Simulation summary

formula  system  theory  remark  result
all-amorphous HfO$_{2}$-on-SiO$_{2}$ stack  interstitial H (charge -1; 2.9 Å into the amorphous HfO2 from the interface; nearest its centre are H at 0.0 Å, Hf at 1.9 Å and Hf at 2.1 Å) in a stack  PBEsol on HSE06 geometries  atoms' shifts narrowly missed their lab check; one small model of the interface; includes a wider rearrangement of the stack  initial-state contribution to the defect-induced Hf 4f binding-energy shift of an atom 1.9 Å from the defect's center -0.32 eV; initial-state contribution to the defect-induced Hf 4f binding-energy shift of an atom 2.1 Å from the defect's center -0.21 eV; initial-state contribution to the defect-induced O 1s binding-energy shift of an atom 2.1 Å from the defect's center -0.41 eV; initial-state contribution to the defect-induced O 1s binding-energy shift of an atom 2.2 Å from the defect's center -0.29 eV; initial-state contribution to the defect-induced O 1s binding-energy shift of an atom 2.3 Å from the defect's center -0.54 eV; initial-state contribution to the defect-induced Hf 4f binding-energy shift of an atom 2.4 Å from the defect's center -0.04 eV
HfO$_{2}$ on SiO$_{2}$/Si(001)  O vacancy (charge 0; 2.7 Å into the amorphous HfO2 from the SiO2/HfO2 interface nearest the channel's upper face; nearest its centre are Hf at 2.0 Å, Hf at 2.1 Å and Hf at 2.2 Å) in a stack  PBEsol on HSE06 geometries  atoms' shifts narrowly missed their lab check; one small model of the interface  initial-state contribution to the defect-induced Hf 4f binding-energy shift of an atom 2.0 Å from the defect's center -0.08 eV; initial-state contribution to the defect-induced Hf 4f binding-energy shift of an atom 2.1 Å from the defect's center -0.04 eV; initial-state contribution to the defect-induced Hf 4f binding-energy shift of an atom 2.2 Å from the defect's center -0.16 eV; initial-state O 1s core-electron binding energy shift (ΔCEBE) induced by the defect on one atom lying 2.5 Å from its centre, the lower in value of 2 classes at that radius 0.11 eV; defect-induced O 1s core-level binding energy shift (initial-state approximation, single atom at 2.5 Å from the defect centre, higher-valued of 2 groups there) 0.24 eV; initial-state O 1s core-electron binding energy shift (ΔCEBE) induced by the defect on one atom lying 2.7 Å from its centre, the lower in value of 2 classes at that radius 0.04 eV
1L WSe$_{2}$ covered by amorphous HfO$_{2}$  interstitial H (charge +1; 6.7 Å into the amorphous HfO2 from the interface; nearest its centre are H at 0.0 Å, O at 1.0 Å and O at 1.7 Å) in a stack  PBEsol on HSE06+D3(BJ) geometries  atoms' shifts narrowly missed their lab check; one small model of the interface; includes a wider rearrangement of the stack  initial-state contribution to the defect-induced Hf 4f binding-energy shift of an atom 3.1 Å from the defect's center 0.17 eV; initial-state O 1s core-electron binding energy shift (ΔCEBE) induced by the defect on one atom lying 3.2 Å from its centre, the lower in value of 2 classes at that radius 0.12 eV; defect-induced O 1s core-level binding energy shift (initial-state approximation, single atom at 3.2 Å from the defect centre, higher-valued of 2 groups there) 0.21 eV; initial-state contribution to the defect-induced Hf 4f binding-energy shift of an atom 3.2 Å from the defect's center 0.16 eV